First-principles data

r²SCAN+rVV10 shifted to the HSE06 gap gives FrRbS₂ (Imm2, orthorhombic) a static index of refraction (electronic only) of 1.80, a high-frequency dielectric constant ε_∞ of 3.23, an index of refraction at 589 nm of 1.85, an optical anisotropy Δn in the long-wavelength limit of 0.192, a Δn(589 nm) of 0.211 and an absorption threshold for vertical transitions at α = 1 μm⁻¹ of 2.91 eV.